Within GGA-PBEsol, ZnV2O6 (C2) (remark: doubtful) is found to have a volume per atom of 13.3 Å^3/atom.

Within GGA-PBEsol, RuLuB (P-62m, #189) (-2% biaxial strain in the (0001) plane) is found to have a volume per atom of 13.4 Å^3/atom.

Within PET-OMat-S (machine-learned potential), NbTa2N3 (Pmm2, #25) is found to have a volume per atom of 11.6 Å^3/atom.

NiCoIrSi6 (I4mm, #107) was studied in GGA-PBE, where its volume per atom equals 13.9 Å^3/atom.